## amorphous phase of InGaZnO4 (270 K/ps quench), Ga atom (bonded to 4 O; 3.72 Å from the defect) at an O vacancy (charge 0; the missing O was bonded to 2 In and 1 Zn; nearest metals Zn at 1.7 Å, In at 1.8 Å, In at 2.3 Å, Ga at 3.2 Å and Ga at 3.2 Å)
r²SCAN results
remark: such values missed their lab check; a learned potential made the glass
quadrupole coupling C_Q of ⁷¹Ga: 19.8 MHz
field-gradient asymmetry η: 0.57

## amorphous SiO2 with 4.1 OH per nm², reaction O-[C3H9Si]* + Ru(acac)3 → O-Ru(acac)2* + [C3H9Si]acac (Ru(acac)3 = tris(acetylacetonato)ruthenium) at a full inhibitor layer of (dimethylamino)trimethylsilane (bound by SiMe3(NMe2) + H* → SiC3H9* + C2H7N; 2.8 per nm²), less one molecule per cell,, 1.45 nm² cell
optB88-vdW//r²SCAN+rVV10 results
remark: not checked against measurements; a higher saddle may lie on the way; crowded by its periodic images; one patch of a glass that a learned potential made; the slab has a lower form
activation barrier (from the adsorbed state): 3.35 eV